With DFT-PBE, we obtain for Ta3Ga2 (P4/mbm) (-1% biaxial strain in the (110) plane) a lattice parameter along the a axis of 6.896 Å, a cell length c of 3.480 Å, a mass density of 13.69 g cm⁻³, a nearest-neighbor distance averaged over all atoms of 2.566 Å, a smallest first-neighbour distance of tantalum of 2.596 Å and a first-shell Ta bond distance (max.) of 2.740 Å.
With PW91, we obtain for K2AgTlI6 (Fm-3m) (under 2 GPa pressure) a near-Fermi-level density of states (DOS, window half-width ≈ 0.2 eV) of 0.264 states/eV per atom.
Calculations on AlGaMgO4 (R3m) with DFT-PBEsol yield a mass density of 4.246 g cm⁻³, a nearest-neighbor distance averaged over all atoms of 1.928 Å, a lattice parameter along the a axis of 3.146 Å, a cell length c of 25.32 Å and an average nearest-neighbor distance at the 6-coordinate Al site of 2.031 Å.
With DFT-PBEsol, we obtain for ordered SnS1.25Se0.75 (Cm) a lattice parameter along the a axis of 12.84 Å, a length of lattice vector b of 7.420 Å, a cell length c of 7.473 Å, a mass density of 4.958 g cm⁻³, a nearest-neighbor distance averaged over all atoms of 2.607 Å and a ∠(a, c) of the conventional cell of 124.9 °.
Calculations on ordered Sr0.5Ca0.5HfO3 (I-42m) (biaxially strained by -1.2% in the (001) plane) with DFT (LDA) yield a V/N of 13 A^3/atom.
With DFT-PBEsol, we obtain for NiCuSn2 (Pmma) a V/N of 17 A^3/atom.
With PBE+U, we obtain for Ca4Ni6WO16 (Fmm2) a maximum spin magnetic moment on a single atom of 2.070 Bohr magnetons.
Calculations on Pb4Sn3Te7 (C2/m) (+3% uniaxial strain along [100], other dimensions held) with DFT-PBE yield an elastic strain energy of 8.565 meV atom⁻¹ and an applied uniaxial stress (σ > 0 for tension) of 2.515 GPa.